Calculated properties

With rigid-ion Morse (force field), we obtain for Cu2O (Pn-3m, no. 224) (+3% axial strain in the [111] direction) a lowest optical phonon at the zone centre (negative if imaginary) of -28.60 cm⁻¹.

Calculations on Sr2OCl2 (Cmmm, no. 65) with DFT-LDA yield a lowest optical phonon at the zone centre (negative if imaginary) of 35.86 cm⁻¹.

Calculations on BN (P-6m2, no. 187) with rev-vdW-DF2 yield a lowest optical phonon at the zone centre (negative if imaginary) of 48.74 cm⁻¹.

With DFT (PBE), we obtain for Si5C3Ge2 (I-4m2, no. 119) a lowest optical phonon at the zone centre (negative if imaginary) of 81.70 cm⁻¹.

With DFT (PBE), we obtain for AlBNP (P3m1, no. 156) ((0001) in-plane biaxial strain of -2%) a lowest optical phonon at the zone centre (negative if imaginary) of 186.0 cm⁻¹.

Calculations on SnHfO4 (P-4m2, no. 115) with DFT (PBEsol) yield a lowest optical phonon at the zone centre (negative if imaginary) of 37.40 cm⁻¹, a mean electronic relative permittivity of 5.251, a long-wavelength refractive index (mean over directions) of 2.292 and a birefringence (extraordinary less ordinary index) of -0.064.

Calculations on PbZrO3 (P4mm) (+1.5% biaxial strain in the (001) plane) with DFT (PBEsol) yield a lowest optical phonon at the zone centre (negative if imaginary) of -69.11 cm⁻¹.

Calculations on In2Zn3S6 (P3m1, no. 156) ((0001) in-plane biaxial strain of +2.4%) with PBE+D3(BJ) yield a lowest optical phonon at the zone centre (negative if imaginary) of 33.21 cm⁻¹.